| compound | space group | case | theory | remark | result |
|---|---|---|---|---|---|
| Ir3Ge7 | Im-3m | (100) surface, ending in half a plane of Ge over IrGe4 | DFT-r2SCAN | - | WF 4.71 eV |
| ordered Hf0.5Zr0.5O2 | Pc | (Ga_Hf–La_Hf) defect complex, alloy with ordered site occupancy | DFT-HSE06 | the host may rearrange around Ga_Hf–La_Hf(0) | binding energy (energy cost of separating the pair) for (Ga_Hf–La_Hf)^{×} from Ga_Hf^{×} + La_Hf^{×} 1.67 eV |
| Mg2 Te3 Zn1 | Cc | - | r2SCAN+rVV10 with HSE06 band edges | - | p-type limit of EF − EV 0.06 eV; EC − EF at the n-type dopability limit 0.46 eV |
| Ca1 S1 Se1 Sr1(10-17) surface | R3m | outermost layer a half layer of Se, subsurface Ca, from the bulk band edges | r2SCAN+rVV10 | - | ionisation energy 5.29 eV |
| C-type yttria | - | point defect B_Y, 8a (0, 0, 0) | DFT-HSE06 | - | full width at half maximum of the emission band at 300 K for electron capture at charge +1 0.69 eV |
| Ba3LaB24 | P4/mmm | (114) surface, ending in 12 B over Ba3La | DFT-r2SCAN | - | specific surface energy 1.87 J/m² |
| Ge1 Li2 S4 Sr1 | I-42m | point defect Li_Ge | r2SCAN with HSE06 band edges | - | (3+/2+) CTL above the VBM 0.40 eV; (3+/2+) CTL below the CBM 2.84 eV; (2+/+) CTL above the VBM 0.55 eV; (2+/+) CTL below the CBM 2.70 eV; (+/-) CTL above the VBM 1.13 eV; (+/-) CTL below the CBM 2.12 eV |
| B1 O3 P1 Sr3(11-24) surface | P63/mmc | outermost layer O, subsurface Sr, from the bulk band edges | DFT-r2SCAN | - | conduction band minimum below the vacuum level -0.33 eV |
| N6 Si2 Sr5(110) surface | C2/c | outermost layer N, subsurface Sr, from the bulk band edges | DFT-r2SCAN | - | conduction band minimum below the vacuum level 0.45 eV |
| Cu1 La3 O2 S3 | Pnma | point defect V_La, 4c position, (x, y, z) = (0.37, 0.25, 0.1) | r2SCAN with HSE06 band edges | further charges may be stable | number of unpaired electrons (q = -2) 1; number of unpaired electrons (q = -3) 0.00 |
| BiB3O6 (bismuth triborate) | Pca21 | point defect Bi_i | DFT-HSE06 | - | (0/-) CTL above the VBM 5.15 eV; (0/-) CTL below the CBM 0.22 eV |
| ordered CdTe0.75Se0.25 | P-43m | point defect N_Se, under the most favorable growth conditions for the defect | r2SCAN+rVV10 with HSE06 band edges | - | formation energy (EF = Eg/2) 2.84 eV |
| Ni2 Si2 Zr1(101) surface | I4/mmm | outermost layer a half layer of Zr, subsurface Ni | DFT-r2SCAN | - | mean in-plane tensile surface stress 0.8 N/m |
| Ge1 N4 Si1 Zn2 | P21 | point defect H_i, under the most favorable growth conditions for the defect | r2SCAN with HSE06 band edges | - | formation energy in the +1 charge state with the Fermi level at the valence band maximum -0.58 eV; formation energy in the -1 charge state with the Fermi level at the valence band maximum 6.10 eV |
| Ca2 O8 Ru3(100) surface | C2/m | outermost layer Ca, subsurface 2 O, from the bulk band edges | DFT-r2SCAN | - | ionisation energy 2.89 eV |
| Ba2CaWO6 (barium calcium tungstate) | I4/m | point defect V_Ca | DFT-HSE06 | - | (3+/2-) CTL above the VBM 1.53 eV; (3+/2-) CTL below the CBM 2.79 eV |